Relaxed structures from a DFT study of MoOCl4 adsorbed on Mo(321) precovered with 10.8 NH per nm²

They can include metastable forms and reference structures, such as a clean host or a free molecule. Learned potentials proposed many of the starting structures, and made any amorphous part.

A slab (Cl4H12Mo67N12O, net moment 0.5 μB), relaxed in rev-vdW-DF2 with the first 30 atoms held:
96
Lattice="9.9571 0 0 -1.9914 11.1768 0 0 0 27.5" pbc="T T F"
Mo 0 0 6
Mo 7.966 1.863 6
Mo 5.974 3.726 6
Mo 3.983 5.588 6
Mo 1.991 7.451 6
Mo 0 9.314 6
Mo 2.987 0.532 6.841
Mo 0.996 2.395 6.841
Mo 8.961 4.258 6.841
Mo 6.97 6.121 6.841
Mo 4.978 7.983 6.841
Mo 2.987 9.846 6.841
Mo 5.974 1.065 7.683
Mo 3.983 2.927 7.683
Mo 1.991 4.79 7.683
Mo 0 6.653 7.683
Mo 7.966 8.516 7.683
Mo 5.974 10.379 7.683
Mo 8.961 1.597 8.525
Mo 6.97 3.46 8.525
Mo 4.978 5.322 8.525
Mo 2.987 7.185 8.525
Mo 0.996 9.048 8.525
Mo -0.996 10.911 8.525
Mo 3.983 0.266 9.366
Mo 1.991 2.129 9.366
Mo 0 3.992 9.366
Mo 7.966 5.854 9.366
Mo 5.974 7.717 9.366
Mo 3.983 9.58 9.366
Mo 6.963 0.814 10.186
Mo 4.973 2.677 10.2
Mo 2.979 4.537 10.188
Mo 0.974 6.388 10.193
Mo -1.015 8.248 10.179
Mo 6.959 10.125 10.182
Mo 1.958 8.776 10.991
Mo 0.006 10.636 11.014
Mo 0.02 1.322 11.061
Mo 7.968 3.184 11.081
Mo 5.972 5.055 11.08
Mo 3.977 6.91 11.055
Mo 5.009 0.033 11.884
Mo 3.014 1.894 11.93
Mo 1.01 3.743 11.87
Mo 8.952 5.593 11.945
Mo 4.994 9.331 11.853
Mo 6.95 7.479 11.954
Mo 8.055 0.492 12.782
Mo 6.079 2.309 12.83
Mo 4.104 4.192 12.799
Mo 2.071 6.065 12.791
Mo 0.039 7.901 12.822
Mo 8.064 9.78 12.772
Mo 2.818 8.557 13.432
Mo 0.934 10.489 13.549
Mo 1.029 1.15 13.56
Mo 8.937 3.012 13.652
Mo 6.971 4.933 13.679
Mo 4.914 6.885 13.665
N 7.392 1.693 14.298
N 5.211 3.402 14.335
Mo 1.793 3.648 14.336
N 3.247 5.271 14.292
N 1.307 7.235 14.32
N -0.601 9.183 14.283
Mo 3.785 10.781 14.278
N 7.348 10.985 14.262
Mo 5.928 9.367 14.544
Mo -0.247 5.589 14.578
Mo 3.785 1.705 14.669
Mo 7.74 7.45 14.672
O 0.35 2.299 15.132
N 8.274 4.236 15.131
N 6.203 6.158 15.13
N 4.137 8.473 15.05
H 7.272 1.615 15.32
H 5.373 3.687 15.31
H 3.364 5.482 15.293
H 1.364 7.456 15.325
H -0.642 9.348 15.304
N 1.982 10.978 15.316
H 7.562 11.16 15.261
N -0.998 6.765 16.006
H 3.906 8.229 16.023
N 6.922 8.723 16.046
H 8.072 4.003 16.111
H 6.001 5.959 16.118
H 1.726 10.622 16.248
Mo 1.876 2.112 16.461
Cl 1.28 4.733 16.529
Cl -0.693 11.017 16.943
H -0.906 6.787 17.027
H 7.16 8.921 17.023
Cl 4.308 2.318 17.052
Cl 1.572 2.453 18.788

A slab (Cl4H12Mo67N12O, net moment 0.6 μB), relaxed in rev-vdW-DF2 with the first 30 atoms held:
96
Lattice="9.9571 0 0 -1.9914 11.1768 0 0 0 27.5" pbc="T T F"
Mo 0 0 6
Mo 7.966 1.863 6
Mo 5.974 3.726 6
Mo 3.983 5.588 6
Mo 1.991 7.451 6
Mo 0 9.314 6
Mo 2.987 0.532 6.841
Mo 0.996 2.395 6.841
Mo 8.961 4.258 6.841
Mo 6.97 6.121 6.841
Mo 4.978 7.983 6.841
Mo 2.987 9.846 6.841
Mo 5.974 1.065 7.683
Mo 3.983 2.927 7.683
Mo 1.991 4.79 7.683
Mo 0 6.653 7.683
Mo 7.966 8.516 7.683
Mo 5.974 10.379 7.683
Mo 8.961 1.597 8.525
Mo 6.97 3.46 8.525
Mo 4.978 5.322 8.525
Mo 2.987 7.185 8.525
Mo 0.996 9.048 8.525
Mo -0.996 10.911 8.525
Mo 3.983 0.266 9.366
Mo 1.991 2.129 9.366
Mo 0 3.992 9.366
Mo 7.966 5.854 9.366
Mo 5.974 7.717 9.366
Mo 3.983 9.58 9.366
Mo 6.985 0.79 10.205
Mo 4.992 2.653 10.208
Mo 2.998 4.514 10.212
Mo 1.003 6.374 10.205
Mo -0.985 8.238 10.2
Mo 6.984 10.103 10.2
Mo 0.045 1.285 11.03
Mo 8.007 3.159 11.014
Mo 6.015 5.021 11.011
Mo 4.017 6.878 11.018
Mo 2.028 8.732 11.033
Mo 0.043 10.595 11.035
Mo 2.991 1.853 11.948
Mo 1.001 3.708 11.941
Mo 8.96 5.575 11.938
Mo 6.971 7.439 11.931
Mo 4.981 9.307 11.93
Mo 2.991 11.171 11.938
Mo 8.066 0.513 12.752
Mo 6.079 2.391 12.756
Mo 4.081 4.245 12.771
Mo 2.064 6.089 12.791
Mo 0.066 7.918 12.791
Mo 8.059 9.794 12.768
Mo 1.036 0.954 13.493
Mo 9.009 2.839 13.477
Mo 7.049 4.716 13.486
Mo 5.042 6.561 13.457
Mo 3.021 8.42 13.473
Mo 1.03 10.273 13.48
Mo 3.802 1.787 14.481
Mo 1.796 3.639 14.496
Mo 5.783 9.239 14.474
Mo 3.797 11.12 14.47
Mo -0.183 5.499 14.601
Mo 7.773 7.381 14.606
N 7.788 0.091 14.798
N 5.802 1.963 14.803
N 3.799 3.806 14.816
N 1.838 5.672 14.813
N -0.159 7.561 14.826
N 7.784 9.447 14.791
N 1.866 1.71 15.219
N -0.149 3.523 15.215
N 7.775 5.412 15.24
N 5.759 7.311 15.197
N 3.845 9.208 15.182
N 1.872 11.047 15.19
H 0.42 8.052 15.519
H 8.315 0.533 15.559
H 6.316 2.436 15.554
H 4.309 4.287 15.564
H 2.317 6.102 15.617
H -1.711 9.869 15.61
H 1.653 1.302 16.14
H 5.486 7.034 16.148
H 3.519 8.851 16.096
H 1.574 10.657 16.101
H -0.331 3.157 16.157
H 7.597 5.128 16.211
Cl 7.696 7.732 17.408
Cl 0.076 5.507 17.458
Cl -0.072 10.075 17.62
Cl 2.301 7.797 17.685
Mo -0.012 7.773 18.256
O -0.123 7.698 19.907

A slab (Cl4H12Mo67N12O, net moment 0.7 μB), relaxed in rev-vdW-DF2 with the first 30 atoms held:
96
Lattice="9.9571 0 0 -1.9914 11.1768 0 0 0 27.5" pbc="T T F"
Mo 0 0 6
Mo 7.966 1.863 6
Mo 5.974 3.726 6
Mo 3.983 5.588 6
Mo 1.991 7.451 6
Mo 0 9.314 6
Mo 2.987 0.532 6.841
Mo 0.996 2.395 6.841
Mo 8.961 4.258 6.841
Mo 6.97 6.121 6.841
Mo 4.978 7.983 6.841
Mo 2.987 9.846 6.841
Mo 5.974 1.065 7.683
Mo 3.983 2.927 7.683
Mo 1.991 4.79 7.683
Mo 0 6.653 7.683
Mo 7.966 8.516 7.683
Mo 5.974 10.379 7.683
Mo 8.961 1.597 8.525
Mo 6.97 3.46 8.525
Mo 4.978 5.322 8.525
Mo 2.987 7.185 8.525
Mo 0.996 9.048 8.525
Mo -0.996 10.911 8.525
Mo 3.983 0.266 9.366
Mo 1.991 2.129 9.366
Mo 0 3.992 9.366
Mo 7.966 5.854 9.366
Mo 5.974 7.717 9.366
Mo 3.983 9.58 9.366
Mo 6.965 0.815 10.182
Mo 4.972 2.669 10.195
Mo 2.976 4.539 10.184
Mo 0.979 6.394 10.2
Mo -1.007 8.251 10.19
Mo 6.957 10.123 10.182
Mo 0.024 1.304 11.05
Mo 3.978 6.91 11.041
Mo 1.981 8.759 11.037
Mo 0.014 10.624 11.017
Mo 7.966 3.183 11.067
Mo 5.977 5.057 11.06
Mo 4.994 0.014 11.901
Mo 2.995 1.89 11.925
Mo 0.993 3.733 11.871
Mo -0.988 5.605 11.942
Mo 6.965 7.477 11.932
Mo 4.991 9.353 11.872
Mo 8.062 0.494 12.759
Mo 6.055 2.341 12.786
Mo 4.08 4.182 12.777
Mo 2.069 6.084 12.801
Mo 0.067 7.917 12.843
Mo 8.065 9.779 12.776
Mo 2.975 8.536 13.532
Mo 1.041 1.128 13.557
Mo 8.981 2.999 13.595
Mo 6.996 4.888 13.642
Mo 4.945 6.779 13.558
Mo 0.969 10.504 13.561
N 7.138 1.479 14.317
N 5.194 3.403 14.309
N 3.24 5.252 14.292
N 1.352 7.274 14.337
N -0.633 9.167 14.297
N 7.255 10.922 14.262
Mo 1.788 3.661 14.352
Mo 3.774 11.026 14.407
Mo 5.802 9.331 14.532
Mo -0.246 5.601 14.585
Mo 7.729 7.45 14.645
Mo 3.735 1.763 14.65
O 0.336 2.285 15.116
N 8.296 4.2 15.09
N 6.212 6.121 15.069
H 7.497 11.124 15.249
H 7.347 1.793 15.275
H 5.37 3.709 15.275
H 3.406 5.493 15.28
H 1.384 7.453 15.349
N 3.897 9.142 15.319
H -0.623 9.386 15.309
N 1.919 11.033 15.327
H 5.964 5.937 16.049
N -1.01 6.761 15.995
N 6.807 8.641 16.009
H 8.126 3.977 16.079
H 3.639 8.864 16.275
H 1.683 10.652 16.253
Mo 1.797 2.127 16.507
Cl 1.27 4.725 16.549
Cl -0.773 11.022 16.942
Cl 4.222 2.413 17.037
H -0.846 6.87 17.002
H 6.907 8.737 17.026
Cl 1.521 2.441 18.834

A slab (Cl4H12Mo67N12O), relaxed in rev-vdW-DF2 with the first 30 atoms held:
96
Lattice="9.9571 0 0 -1.9914 11.1768 0 0 0 27.5" pbc="T T F"
Mo 0 0 6
Mo 7.966 1.863 6
Mo 5.974 3.726 6
Mo 3.983 5.588 6
Mo 1.991 7.451 6
Mo 0 9.314 6
Mo 2.987 0.532 6.841
Mo 0.996 2.395 6.841
Mo 8.961 4.258 6.841
Mo 6.97 6.121 6.841
Mo 4.978 7.983 6.841
Mo 2.987 9.846 6.841
Mo 5.974 1.065 7.683
Mo 3.983 2.927 7.683
Mo 1.991 4.79 7.683
Mo 0 6.653 7.683
Mo 7.966 8.516 7.683
Mo 5.974 10.379 7.683
Mo 8.961 1.597 8.525
Mo 6.97 3.46 8.525
Mo 4.978 5.322 8.525
Mo 2.987 7.185 8.525
Mo 0.996 9.048 8.525
Mo -0.996 10.911 8.525
Mo 3.983 0.266 9.366
Mo 1.991 2.129 9.366
Mo 0 3.992 9.366
Mo 7.966 5.854 9.366
Mo 5.974 7.717 9.366
Mo 3.983 9.58 9.366
Mo 6.953 0.814 10.186
Mo 4.984 2.662 10.209
Mo 3.002 4.534 10.199
Mo 0.98 6.397 10.181
Mo -1.021 8.28 10.181
Mo 6.943 10.139 10.196
Mo 7.982 3.185 11.024
Mo 3.978 6.919 11.037
Mo 1.98 8.79 11.037
Mo -0.017 10.641 11.044
Mo -0.012 1.332 11.05
Mo 5.991 5.048 11.055
Mo 4.955 0.033 11.925
Mo 2.994 1.877 11.91
Mo 1.007 3.747 11.892
Mo -0.976 5.642 11.873
Mo 6.961 7.49 11.889
Mo 4.968 9.366 11.913
Mo 7.966 0.576 12.796
Mo 6.039 2.346 12.765
Mo 4.07 4.157 12.795
Mo 2.078 6.077 12.756
Mo 0.055 7.959 12.763
Mo 7.987 9.813 12.806
Mo 6.984 4.814 13.467
Mo 0.985 1.146 13.61
Mo 8.995 3.063 13.579
Mo 4.954 6.706 13.56
Mo 3.005 8.629 13.602
Mo 0.965 10.462 13.612
N 3.282 5.361 14.284
N 1.25 7.209 14.265
N -0.818 9.007 14.296
N 7.272 11.078 14.271
Mo 3.81 1.844 14.502
Mo 1.766 3.762 14.495
Mo -0.124 5.676 14.597
Mo 7.714 7.339 14.559
Mo 5.766 9.231 14.578
Mo 3.829 11.123 14.577
N 0.357 2.401 15.046
O 6.143 5.857 15.003
N 2.299 0.525 15.085
N 4.278 7.908 15.056
N 2.272 9.835 15.072
H 1.458 7.525 15.222
H 3.346 5.672 15.262
H -0.667 9.29 15.272
H 7.264 11.123 15.297
Mo 5.534 3.749 15.434
Cl 7.896 3.548 15.725
N 5.037 10.482 15.928
H 0.079 2.232 16.02
N 0.946 4.892 15.952
N -1.079 6.607 15.984
H 4.112 7.667 16.041
N 6.914 8.495 15.96
H 2.078 0.37 16.077
H 2.103 9.68 16.074
Cl 5.397 1.468 16.458
Cl 3.131 3.247 16.459
H 5.165 10.679 16.925
H 1.025 4.871 16.973
H -1.095 6.629 17.009
H 6.914 8.463 16.984
Cl 5.756 4.548 17.733

A slab (Cl4H12Mo67N12O, net moment 0.8 μB), relaxed in rev-vdW-DF2 with the first 30 atoms held:
96
Lattice="9.9571 0 0 -1.9914 11.1768 0 0 0 27.5" pbc="T T F"
Mo 0 0 6
Mo 7.966 1.863 6
Mo 5.974 3.726 6
Mo 3.983 5.588 6
Mo 1.991 7.451 6
Mo 0 9.314 6
Mo 2.987 0.532 6.841
Mo 0.996 2.395 6.841
Mo 8.961 4.258 6.841
Mo 6.97 6.121 6.841
Mo 4.978 7.983 6.841
Mo 2.987 9.846 6.841
Mo 5.974 1.065 7.683
Mo 3.983 2.927 7.683
Mo 1.991 4.79 7.683
Mo 0 6.653 7.683
Mo 7.966 8.516 7.683
Mo 5.974 10.379 7.683
Mo 8.961 1.597 8.525
Mo 6.97 3.46 8.525
Mo 4.978 5.322 8.525
Mo 2.987 7.185 8.525
Mo 0.996 9.048 8.525
Mo -0.996 10.911 8.525
Mo 3.983 0.266 9.366
Mo 1.991 2.129 9.366
Mo 0 3.992 9.366
Mo 7.966 5.854 9.366
Mo 5.974 7.717 9.366
Mo 3.983 9.58 9.366
Mo 6.982 0.79 10.2
Mo 4.993 2.651 10.207
Mo 3.001 4.513 10.21
Mo 1.009 6.375 10.21
Mo -0.983 8.236 10.209
Mo 6.979 10.099 10.198
Mo 0.042 1.286 11.028
Mo 8.01 3.15 11.033
Mo 6.016 5.016 11.029
Mo 4.025 6.882 11.016
Mo 2.03 8.741 11.019
Mo 0.039 10.601 11.025
Mo 2.99 1.851 11.941
Mo 0.998 3.717 11.949
Mo 6.97 7.436 11.938
Mo 4.977 9.299 11.934
Mo 2.986 11.165 11.933
Mo -0.99 5.571 11.95
Mo 8.051 0.481 12.757
Mo 6.065 2.372 12.764
Mo 4.082 4.243 12.763
Mo 2.093 6.107 12.766
Mo 0.094 7.964 12.77
Mo 8.041 9.81 12.772
Mo 1.028 0.963 13.477
Mo 8.996 2.82 13.488
Mo 7.011 4.689 13.492
Mo 5.03 6.573 13.494
Mo 3.063 8.421 13.477
Mo 1.036 10.28 13.477
Mo 3.783 1.79 14.486
Mo 1.801 3.647 14.489
Mo -0.191 5.506 14.496
Mo 7.767 7.359 14.486
Mo 3.779 11.08 14.475
Mo 5.791 9.242 14.614
N 7.775 0.129 14.763
N 5.786 1.935 14.803
N 3.804 3.812 14.811
N 1.81 5.671 14.81
N -0.187 7.53 14.814
N 7.814 9.395 14.782
N 1.85 1.728 15.205
N -0.133 3.587 15.213
N 7.83 5.436 15.232
N 5.829 7.273 15.236
N 3.788 9.165 15.233
N 1.836 11.047 15.215
H 8.157 0.618 15.586
H 6.326 2.342 15.575
H 4.328 4.27 15.563
H 2.333 6.143 15.555
H 0.309 8.012 15.572
H -1.602 9.801 15.557
H 1.597 1.302 16.107
H -0.391 3.171 16.122
H 1.547 10.707 16.142
H 7.616 5.064 16.166
H 5.675 6.919 16.188
H 3.543 8.918 16.199
O -0.976 10.67 17.179
Cl 6.006 9.547 17.363
Cl 8.377 1.639 17.61
Mo 7.767 11.001 18.312
Cl 0.86 1.37 19.674
Cl 7.792 9.49 20.04

A slab (Cl4H12Mo67N12O), relaxed in rev-vdW-DF2 with the first 30 atoms held:
96
Lattice="9.9571 0 0 -1.9914 11.1768 0 0 0 27.5" pbc="T T F"
Mo 0 0 6
Mo 7.966 1.863 6
Mo 5.974 3.726 6
Mo 3.983 5.588 6
Mo 1.991 7.451 6
Mo 0 9.314 6
Mo 2.987 0.532 6.841
Mo 0.996 2.395 6.841
Mo 8.961 4.258 6.841
Mo 6.97 6.121 6.841
Mo 4.978 7.983 6.841
Mo 2.987 9.846 6.841
Mo 5.974 1.065 7.683
Mo 3.983 2.927 7.683
Mo 1.991 4.79 7.683
Mo 0 6.653 7.683
Mo 7.966 8.516 7.683
Mo 5.974 10.379 7.683
Mo 8.961 1.597 8.525
Mo 6.97 3.46 8.525
Mo 4.978 5.322 8.525
Mo 2.987 7.185 8.525
Mo 0.996 9.048 8.525
Mo -0.996 10.911 8.525
Mo 3.983 0.266 9.366
Mo 1.991 2.129 9.366
Mo 0 3.992 9.366
Mo 7.966 5.854 9.366
Mo 5.974 7.717 9.366
Mo 3.983 9.58 9.366
Mo 6.956 0.816 10.197
Mo 4.969 2.682 10.204
Mo 2.985 4.541 10.153
Mo 0.994 6.415 10.209
Mo -1.004 8.255 10.189
Mo 6.954 10.118 10.187
Mo 0.005 1.301 11.039
Mo 5.969 5.044 11.045
Mo 3.985 6.935 11.038
Mo 7.957 3.174 11.063
Mo 1.986 8.811 11.071
Mo 0.014 10.642 11.058
Mo 0.975 3.744 11.799
Mo 4.981 0.044 11.942
Mo 2.996 1.918 11.871
Mo -0.999 5.606 11.924
Mo 6.977 7.472 11.922
Mo 4.978 9.346 11.912
Mo 2.097 6.045 12.714
Mo 8 0.475 12.802
Mo 6.043 2.39 12.817
Mo 4.003 4.302 12.788
Mo 0.098 7.919 12.819
Mo 8.061 9.764 12.788
Mo 0.953 1.126 13.505
Mo 8.938 2.99 13.609
Mo 6.992 4.877 13.63
Mo 5.035 6.755 13.568
Mo 2.973 8.598 13.633
Mo 0.957 10.584 13.652
Mo 1.682 3.555 14.197
N 7.334 10.992 14.24
N 7.279 1.663 14.3
N 5.182 3.56 14.329
N 1.388 7.193 14.283
N -0.577 9.178 14.264
Mo 3.723 1.949 14.544
Mo -0.202 5.568 14.531
Mo 5.781 9.277 14.6
Mo 3.799 11.148 14.594
Mo 7.797 7.435 14.658
N 8.307 4.219 15.089
N 6.294 6.104 15.074
N 4.294 7.911 15.06
N 2.26 9.873 15.086
O 0.303 2.22 15.17
H 7.396 1.816 15.31
H 5.38 3.782 15.315
H 1.406 7.366 15.297
H -0.611 9.325 15.29
H 7.417 11.115 15.261
H 6.019 5.945 16.05
N -0.922 6.73 15.986
H 4.088 7.667 16.035
N 6.997 8.611 15.996
N 5.009 10.451 15.961
H 8.108 4.013 16.076
H 1.988 9.718 16.066
Mo 1.93 1.987 16.302
Cl 1.462 4.663 16.401
Cl 5.067 1.349 16.52
Cl -0.498 10.905 16.944
H -0.789 6.774 17.002
H 7.106 8.787 17
H 5.071 10.566 16.978
Cl 2.68 2.457 18.447

A slab (H12Mo66N12), relaxed in rev-vdW-DF2 with the first 30 atoms held:
90
Lattice="9.9571 0 0 -1.9914 11.1768 0 0 0 27.5" pbc="T T F"
Mo 0 0 6
Mo 7.966 1.863 6
Mo 5.974 3.726 6
Mo 3.983 5.588 6
Mo 1.991 7.451 6
Mo 0 9.314 6
Mo 2.987 0.532 6.841
Mo 0.996 2.395 6.841
Mo 8.961 4.258 6.841
Mo 6.97 6.121 6.841
Mo 4.978 7.983 6.841
Mo 2.987 9.846 6.841
Mo 5.974 1.065 7.683
Mo 3.983 2.927 7.683
Mo 1.991 4.79 7.683
Mo 0 6.653 7.683
Mo 7.966 8.516 7.683
Mo 5.974 10.379 7.683
Mo 8.961 1.597 8.525
Mo 6.97 3.46 8.525
Mo 4.978 5.322 8.525
Mo 2.987 7.185 8.525
Mo 0.996 9.048 8.525
Mo -0.996 10.911 8.525
Mo 3.983 0.266 9.366
Mo 1.991 2.129 9.366
Mo 0 3.992 9.366
Mo 7.966 5.854 9.366
Mo 5.974 7.717 9.366
Mo 3.983 9.58 9.366
Mo 6.966 0.805 10.187
Mo 4.981 2.677 10.209
Mo 2.99 4.527 10.196
Mo 0.979 6.387 10.198
Mo -1.017 8.241 10.189
Mo 6.962 10.118 10.187
Mo 1.962 8.765 10.999
Mo 0.007 10.622 11.038
Mo 0.025 1.311 11.053
Mo 7.981 3.184 11.078
Mo 5.986 5.065 11.09
Mo 3.986 6.916 11.064
Mo 5.003 0.011 11.898
Mo 3.03 1.868 11.915
Mo 1.033 3.748 11.881
Mo 4.988 9.321 11.874
Mo -0.986 5.598 11.955
Mo 6.964 7.488 11.955
Mo 8.008 0.459 12.784
Mo 6.07 2.307 12.815
Mo 4.103 4.279 12.802
Mo 2.118 6.053 12.804
Mo 0.058 7.921 12.808
Mo 8.065 9.764 12.796
Mo 0.911 1.184 13.513
Mo 2.817 8.573 13.47
Mo 8.902 2.955 13.587
Mo 0.917 10.473 13.576
Mo 6.923 4.903 13.666
Mo 4.927 6.888 13.718
Mo 1.814 3.446 14.218
N 7.397 1.688 14.294
N 5.253 3.444 14.331
N 3.435 5.474 14.313
N 1.303 7.204 14.297
N -0.592 9.176 14.311
Mo 3.702 10.769 14.338
N 7.337 10.984 14.287
Mo 3.843 1.762 14.367
Mo -0.213 5.45 14.452
Mo 7.761 7.412 14.64
Mo 5.909 9.377 14.559
N 8.296 4.167 15.089
N 4.134 8.464 15.106
N 6.235 6.135 15.154
H 9.511 0.031 15.281
H 7.222 1.591 15.306
H 5.332 3.652 15.338
H 3.262 5.327 15.322
H 1.242 7.332 15.32
H -0.7 9.189 15.338
N 3.867 0.026 15.38
N -0.911 6.621 15.94
N 6.954 8.671 16.037
H 8.04 3.986 16.066
H 6.022 5.921 16.138
H 3.895 8.184 16.066
H 1.556 10.977 16.328
H 8.775 6.319 16.885
H 6.909 8.585 17.057
